Simulation summary

## CdHgSeTe in R3m, (11-20) surface, 8.9 Å film
SevenNet-0 (machine-learned potential) results
γ_surf: 0.13 J/m2

## AgCeSb₂ in P4/nmm, (100) surface, thickness t = 4.4 Å
r²SCAN results
remark: doubtful: it includes the strain energy of another functional's geometry
γ_surf: 0.78 J/m2

## hcp Ru in P63/mmc, (10-10) surface, 4.6 Å film
LDA results
γ_surf: 3.42 J/m2

## TaNbN2 in Imm2, (100) surface, 5.9 Å film
PET-OMat-S (machine-learned potential) results
γ_surf: 2.64 J/m2

## titanium nitride (TiN), (001) surface, thickness t = 18.8 Å
PET-OMat-S (machine-learned potential) results
γ_surf: 1.10 J/m2

## hafnium oxide (HfO₂) in Pbca, (001) surface, thickness t = 10.2 Å
GGA-PBE results
γ_surf: 1.57 J/m2

## ordered Sc₀.₅Al₀.₅N in P4/mmm, (110) surface, thickness t = 6.5 Å
GGA-PBE results
γ_surf: 1.02 J/m2

## Cd₃Sc in P6₃/mmc, (0001) surface, thickness t = 4.8 Å
r²SCAN results
γ_surf: 0.86 J/m2